Calculated properties

## Zr6CuGa2 in #157, Cd-on-Ga substitution, substituted fraction x = 1/12
LDA results
density of electronic states g(E) within roughly 0.4 eV on either side of the Fermi level: 1.153 states/eV per atom

## PtAu5Zn2 in #160, intermediate defect pair
r²SCAN results
remark: doubtful
density of electronic states g(E) within roughly 0.4 eV on either side of the Fermi level: 0.326 states/eV per atom
energy of the pair relative to the two isolated defects: 0.235 eV